Computed values

Calculations on Ni2Ga2Si (P-3m1) with DFT-r2SCAN yield a volume of 13.0 Å³/atom. With DFT-r2SCAN, we obtain for CsCl-type yttrium antimonide a net moment of 0.00 μB/atom. Calculations on Na4LiF5 (Immm) with DFT-r2SCAN yield a density of 2.83 g/cm³, an energy above competing phases of 31 meV/atom and a cohesive energy of 3.99 eV/atom. With r2SCAN+rVV10, we obtain for Al2VSe4 (P-3m1) a shear modulus of 20 GPa and a Young's modulus of 52 GPa.